First-principles data

SiO2 on the polar faces of 4H-SiC (model 3), added P atom (bonded to 3 C at 1.89 to 1.92 Å; 0.5 Å into the 4H-SiC from the interface at the Si face (0001) of 4H-SiC) at a Si dangling bond (backed by three C) with P in place of the Si (charge 0; 0.5 Å into the 4H-SiC from the interface at the Si face (0001) of 4H-SiC) in a stack / PBEsol ΔSCF on HSE06 geometries (remark: atoms' shifts narrowly missed their lab check; one small model of the interface) / core-level P 2p3/2 binding energy (from the valence band maximum of 4H-SiC, calibrated to one measured line): 129.17 eV
bare W(110) surface, P atom (bonded to 3 H, and to W of the surface) of intact adsorbed PH3, surface coverage 0.88 nm⁻² / PBEsol ΔSCF on r2SCAN+rVV10 geometries (remark: its lab check passed, but had no case like this; at best metastable, as a reacted form is lower) / core-level P 2p3/2 binding energy (from the Fermi level, calibrated to one measured line): 130.59 eV